Crystal & Symmetry & Method & E$_{form}$ [eV/atom] & experimental value \\
\hline
TlAgCd2S4 & Pc & r2SCAN+rVV10 & -0.48 & - \\
Rb2TlTaS4 & I-42m & r2SCAN+rVV10 & -1.24 & - \\
Al$_{2}$VO$_{4}$ & Imma, #74 & PBE & -2.47 & - \\
TaMo2O6 & Pc & r2SCAN+U & -2.49 & - \\
BaTiS$_{3}$ & Pm$\bar{3}$m, #221 & r2SCAN+rVV10 & -1.93 & - \\
ZrMnFe$_{3}$P$_{2}$ & Pmn2$_{1}$, #31 & r2SCAN & -0.63 & - \\
Ti$_{4}$NbAlTe$_{2}$ & C2/m, #12 & r2SCAN & -0.51 & - \\
Bi$_{2}$AuO$_{2}$I$_{3}$ & Cmme, #67 & r2SCAN+rVV10 & -0.82 & - \\
K3SbTe4 & I-43m & r2SCAN & -0.82 & - \\
KLiTe & F$\bar{4}$3m, #216 & r2SCAN & -1.08 & - \\
C14 NbCo$_{2}$ & P6$_{3}$/mmc, #194 & r2SCAN & -0.07 & NbCo2 (Fd-3m): formation enthalpy = -13.7 kcal/mol, or -0.198 eV/atom (298 K) \\
BeO & Pnnm & r2SCAN & -2.97 & BeO (hexagonal, P63mc): formation enthalpy = -610.9 kJ/mol (293 K) \\
BaGaSiH & P3m1 & r2SCAN & -0.53 & - \\
Ba$_{4}$U$_{2}$Sb$_{3}$S$_{3}$ & P$\bar{6}$m2, #187 & r2SCAN & -1.62 & - \\
SrIr$_{3}$Ga$_{2}$ & P6/mmm, #191 & PBEsol & -0.46 & - \\
Ca$_{3}$BiO$_{3}$I$_{3}$ & P2$_{1}$/m, #11 & r2SCAN+rVV10 & -2.23 & - \\
MgCuSn & F$\bar{4}$3m, #216 & PBE & -0.18 & - \\
2H-CuFeO2 & P63/mmc & r2SCAN+U & -1.26 & CuFeO2 (hexagonal): formation enthalpy = -1.329 eV/atom (298 K) \\
tetragonal LaVO$_{4}$ & I4$_{1}$/amd, #141 & r2SCAN & -3.30 & - \\
Rb$_{2}$HgPdF$_{6}$ & Fm$\bar{3}$m, #225 & HSE06 & -2.04 & - \\
Cs$_{2}$TiVCl$_{6}$ & P$\bar{3}$m1, #164 & r2SCAN+U+rVV10 & -2.03 & - \\
Ti$_{4}$Nb$_{2}$C$_{3}$Cl$_{6}$ & C2/m, #12 & r2SCAN+D4 & -1.53 & - \\
SrRu$_{2}$Ge$_{2}$ & I4/mmm, #139 & PBE & -0.48 & - \\
cubic LaGaO$_{3}$ & - & r2SCAN & -2.93 & - \\